Calculated properties

Within transition-state theory on HSE06-D3(BJ)//r2SCAN+rVV10 with a CCSD(T) cluster correction, the etch step (*CH2)(*O)2SiF + CH3F(g) → (*CH2)(*O)SiF2 + *OCH3 (CH3F breaking the Si-O back bond; CH2 in place of one of the site's O neighbours) on low-cristobalite SiO2(101) carrying 4.9 single silanol (≡Si–OH) sites per nm² (in-plane cell area of 1.63 nm²) (remark: r2SCAN+rVV10 missed its lab check on barriers; a lower path may exist) is found to have a log10(r/s⁻¹) for barrier crossing per vacant site from the gas at 1 Torr and 25 °C of -53.9, a log10(r/s⁻¹) for barrier crossing per vacant site from the gas at 1 Torr and 250 °C of -30.2, a log10(r/s⁻¹) for barrier crossing per vacant site from the gas at 1 Torr and 600 °C of -17.3, a log10 of the rate constant in s⁻¹ for passage from the adsorbed state through the TS at 25 °C of -49.8, a log10 of the rate constant in s⁻¹ for passage from the adsorbed state through the TS at 250 °C of -23.7 and a log10 of the rate constant in s⁻¹ for passage from the adsorbed state through the TS at 600 °C of -9.8.

Within transition-state theory on ωB97M-V//r2SCAN+rVV10, the ligand transfer F* + SiCl2(CH3)2 → Cl* + SiFCl(CH3)2, which hands Cl to a top Pb atom (originally bonded to 7 F) on β-PbF2(111) surface (cell area 1.35 nm²) (remark: r2SCAN+rVV10 missed its lab check on barriers; a barrierless path may exist; a lower path may exist) is found to have a log10(rate/s⁻¹) per free site, from the gas at 1 Torr and 150 °C of 3.1, a log10(rate/s⁻¹) per free site, from the gas at 1 Torr and 250 °C of 2.6, a log10(rate/s⁻¹) per free site, from the gas at 1 Torr and 350 °C of 2.3, a lg k from the beginning of the path, k in s⁻¹, at 150 °C of 9.4, a lg k from the beginning of the path, k in s⁻¹, at 250 °C of 9.9 and a lg k from the beginning of the path, k in s⁻¹, at 350 °C of 10.2.

Within transition-state theory on HSE06-D3(BJ)//r2SCAN+rVV10, the etch step CH2F2(g) → CH2F (on 1 Hf and 1 O) + F (on 2 Hf), with the surface's Hf-O parted (CH2F2 breaking its C-F bond) on bare (001) surface of monoclinic HfO2 (cell area 1.06 nm²) (remark: not checked against measurements; the surface is metastable, as it has a lower form) is found to have a log10(rate/s⁻¹) per free site, from the gas at 1 Torr and 25 °C of -8.3, a log10(rate/s⁻¹) per free site, from the gas at 1 Torr and 250 °C of -4.2, a log10(rate/s⁻¹) per free site, from the gas at 1 Torr and 600 °C of -1.7, a lg(k/s⁻¹) at 25 °C, reactant already adsorbed of -7.3, a lg(k/s⁻¹) at 250 °C, reactant already adsorbed of 1.1 and a lg(k/s⁻¹) at 600 °C, reactant already adsorbed of 5.6.

Within transition-state theory on r2SCAN+rVV10, the etch step (*Ge)Ge(OH)3 + HCl(g) → *GeH + GeCl(OH)3(g) (HCl breaking the last Ge-Ge back bond) on Ge(111) with a monolayer of H (one on each outermost Ge atom) (in-plane cell area of 1.25 nm²) (remark: this method missed its lab check on barriers) is found to have a log10(r/s⁻¹) for barrier crossing per vacant site from the gas at 1 Torr and 25 °C of -16.1, a log10(r/s⁻¹) for barrier crossing per vacant site from the gas at 1 Torr and 250 °C of -8.6, a log10(r/s⁻¹) for barrier crossing per vacant site from the gas at 1 Torr and 600 °C of -4.5, a log10 of the rate constant in s⁻¹ for passage from the adsorbed state through the TS at 25 °C of -13.0, a log10 of the rate constant in s⁻¹ for passage from the adsorbed state through the TS at 250 °C of -2.4 and a log10 of the rate constant in s⁻¹ for passage from the adsorbed state through the TS at 600 °C of 3.3.

Within transition-state theory on rev-vdW-DF2//r2SCAN+rVV10, the etch step CH2F2(g) → CH2F (on 1 As) + F (on 1 Ga) (CH2F2 breaking its C-F bond) on bare In0.5Ga0.5As(110) (1.46 nm² cell) (remark: not checked against measurements; the alloy is an ordered stand-in) is found to have a log10(r/s⁻¹) for barrier crossing per vacant site from the gas at 1 Torr and 25 °C of -7.5, a log10(r/s⁻¹) for barrier crossing per vacant site from the gas at 1 Torr and 250 °C of -3.6, a log10(r/s⁻¹) for barrier crossing per vacant site from the gas at 1 Torr and 600 °C of -1.3, a log10 of the rate constant in s⁻¹ for passage from the adsorbed state through the TS at 25 °C of -1.7, a log10 of the rate constant in s⁻¹ for passage from the adsorbed state through the TS at 250 °C of 3.8 and a log10 of the rate constant in s⁻¹ for passage from the adsorbed state through the TS at 600 °C of 6.8.

The reaction GaCH3(g) + H* → GaH(CH3)* (insertion in a surface bond) at a surface Ge atom next to Ge on hydrogen-covered Si(001) with a (2×1) reconstruction (simulation cell of area 2.36 nm²) was studied in transition-state theory on HSE06-D3(BJ)//r2SCAN+rVV10 (remark: not checked against measurements), where its log10(r/s⁻¹) per free site from the gas at 1 Torr and 400 °C equals 1.5, its log10(r/s⁻¹) per free site from the gas at 1 Torr and 600 °C equals 1.8, its log10(r/s⁻¹) per free site from the gas at 1 Torr and 800 °C equals 2.1, its log10(r/s⁻¹) per free site from the gas at 1 Torr and 1000 °C equals 2.3, its lg(k/s⁻¹) for passage over the barrier from the adsorbed state at 400 °C equals 5.7 and its lg(k/s⁻¹) for passage over the barrier from the adsorbed state at 600 °C equals 7.1.

Within transition-state theory on HSE06-D3(BJ)//r2SCAN+rVV10, the etch step (*N)(*O)2SiF + HCl(g) → (*N)(*O)SiClF + *OH (HCl breaking the Si-O back bond) on amorphous Si2N2O terminated with 1.7 NH2, 3.4 OH and 3.4 NH groups per nm² (bond cleavage at the Si initially bound to F (1.59 Å), O (1.62 Å), O (1.62 Å) and N (1.70 Å), the broken bond being 1.62 Å long, 1.18 nm² cell) (remark: r2SCAN+rVV10 missed its lab check on barriers; its edge-sharing tetrahedra may be unusually reactive; one patch of a glass that a learned potential made; one site of one small amorphous model; the surface is metastable, as it has a lower form) is found to have a log10(r/s⁻¹) for barrier crossing per vacant site from the gas at 1 Torr and 25 °C of -9.2, a log10(r/s⁻¹) for barrier crossing per vacant site from the gas at 1 Torr and 250 °C of -4.4 and a log10(r/s⁻¹) for barrier crossing per vacant site from the gas at 1 Torr and 600 °C of -1.7.

The etch step CHF3(g) → CHF2 (on 1 O) + F (on 1 Ga), with the surface's O-Ga parted (CHF3 breaking its C-F bond) on bare amorphous InGaZnO4 (1.16 nm² cell) was studied in transition-state theory on rev-vdW-DF2//r2SCAN+rVV10 (remark: not checked against measurements; a lower path may exist; one patch of a glass that a learned potential made), where its log10(rate/s⁻¹) per free site, from the gas at 1 Torr and 25 °C equals -20.1, its log10(rate/s⁻¹) per free site, from the gas at 1 Torr and 250 °C equals -10.4, its log10(rate/s⁻¹) per free site, from the gas at 1 Torr and 600 °C equals -5.0, its lg(k/s⁻¹) at 25 °C, reactant already adsorbed equals -17.7, its lg(k/s⁻¹) at 250 °C, reactant already adsorbed equals -4.6 and its lg(k/s⁻¹) at 600 °C, reactant already adsorbed equals 2.5.

The reaction Ga(CH3)3(g) → Ga(CH3)2* + CH3* (dissociative adsorption; Ga(CH3)2 goes to the P atom and CH3 to the In atom) at two bonded surface atoms (bare In and bare P) on clean (2×2)-reconstructed InP(111)A surface (surface supercell of 1.80 nm²) was studied in transition-state theory on rev-vdW-DF2//r2SCAN+rVV10 (remark: r2SCAN+rVV10 missed its lab check on barriers), where its log10(rate/s⁻¹) per free site from the gas at 1 Torr, 400 °C equals 1.7, its log10(rate/s⁻¹) per free site from the gas at 1 Torr, 550 °C equals 1.3, its log10(rate/s⁻¹) per free site from the gas at 1 Torr, 700 °C equals 1.0, its common logarithm of the rate constant in s⁻¹ for the adsorbed reactant to cross the barrier at 400 °C equals 10.0, its common logarithm of the rate constant in s⁻¹ for the adsorbed reactant to cross the barrier at 550 °C equals 10.3 and its common logarithm of the rate constant in s⁻¹ for the adsorbed reactant to cross the barrier at 700 °C equals 10.5.

Within transition-state theory on HSE06-D3(BJ)//r2SCAN+rVV10, the reaction H(g) + CH3* → CH4(g) (abstraction by a radical) at a surface Si atom on otherwise H-covered 4H-SiC(11-20) (with an H-terminated C neighbour, 1.07 nm² supercell) (remark: r2SCAN+rVV10 missed its lab check on barriers) is found to have a log10(rate/s⁻¹) per free site from the gas at 1 Torr, 1100 °C of 1.9, a log10(rate/s⁻¹) per free site from the gas at 1 Torr, 1350 °C of 2.4 and a log10(rate/s⁻¹) per free site from the gas at 1 Torr, 1600 °C of 2.8.

The reaction O-H* + SiH3Me → O-SiH2Me* + H2 (first ligand exchange) on hydroxylated α-Al2O3(0001), with 15.3 bridging OH per nm² (1.37 nm² cell) was studied in transition-state theory on HSE06-D3(BJ)//r2SCAN+rVV10 (remark: r2SCAN+rVV10 missed its lab check on barriers; a higher saddle may lie on the way), where its log10(r/s⁻¹) per free site from the gas at 1 Torr and 100 °C equals -9.6, its log10(r/s⁻¹) per free site from the gas at 1 Torr and 200 °C equals -7.4, its log10(r/s⁻¹) per free site from the gas at 1 Torr and 300 °C equals -6.0, its log10(r/s⁻¹) per free site from the gas at 1 Torr and 400 °C equals -4.9, its lg(k/s⁻¹) for passage over the barrier from the adsorbed state at 100 °C equals -4.5 and its lg(k/s⁻¹) for passage over the barrier from the adsorbed state at 200 °C equals -1.2.

The etch step CH3F(g) → CH3 (on 1 Si) + F (on 1 Si) (CH3F breaking its C-F bond) on Si(111)-(2×2) in the adatom/rest-atom reconstruction, adsorbate-free (cell area 1.54 nm²) was studied in transition-state theory on r2SCAN+rVV10 (remark: not checked against measurements), where its log10(rate/s⁻¹) per free site, from the gas at 1 Torr and 25 °C equals -3.8, its log10(rate/s⁻¹) per free site, from the gas at 1 Torr and 250 °C equals -1.4, its log10(rate/s⁻¹) per free site, from the gas at 1 Torr and 600 °C equals 0.1, its lg(k/s⁻¹) at 25 °C, reactant already adsorbed equals 1.4, its lg(k/s⁻¹) at 250 °C, reactant already adsorbed equals 5.4 and its lg(k/s⁻¹) at 600 °C, reactant already adsorbed equals 7.6.